Formula	Space group	Functional	Energy of mixing ΔE$_{mix}$ (reference states: EuAuZn$_2$Ge and SrAuZn$_2$Ge, both in space group I4mm) [meV atom⁻¹]	VRH Poisson's ratio	Speed of sound (longitudinal, polycrystalline) [km s⁻¹]	Transverse sound velocity v$_t$ of the polycrystalline aggregate [km s⁻¹]	Elastic Debye temperature θ$_D$ [K]
SrEuAu$_2$Zn$_4$Ge$_2$	Amm2	DFT (r2SCAN)	0.102	0.292	3.820	2.070	252.8